First-principles data

C30H40S2 [P-1] by r²SCAN + spin-orbit coupling → hole-band spin splitting 0.00 meV, VB spin-splitting coefficient α 0.00 eV Å, CB spin splitting 0.00 meV, SOC-induced spin-splitting parameter α (conduction band) 0.00 eV Å
LiCrVP4O14 [P1, no. 1] by HSE06 → theoretical bandgap energy 2.48 eV
Pt2RhFe2 [C2/m, no. 12] by r2SCAN → elastic modulus c46 -1.7 GPa
GaCl2F [Pnna, no. 52] by r²SCAN+rVV10 → effective mass of electrons along the crystallographic b axis 0.51 mₑ, effective electron mass in the a direction 0.56 mₑ, electron effective mass m_e* along the c direction 0.69 mₑ